Computed values

When tin replacing indium in tetragonal Au-Zn-In compound Au2Zn2In (I4/mmm) (1 out of 5) is calculated with HSE06, the D(E) averaged from about 0.4 eV below to about 0.4 eV above EF is 0.267 states/eV per atom.

When C15 Pt2Yb is calculated with HSE06, the D(E) averaged from about 0.4 eV below to about 0.4 eV above EF is 0.538 states/eV per atom.

When tetragonal Mg-Zr compound Mg4Zr5 (I4/mmm) is calculated with r2SCAN, the D(E) averaged from about 0.4 eV below to about 0.4 eV above EF is 0.975 states/eV per atom.

We ran r2SCAN+SOC on Ge substituting for Al in Zr2VAl3 (R-3m) (1 in 12) and found that its D(E) averaged from about 0.4 eV below to about 0.4 eV above EF is 0.812 states/eV per atom.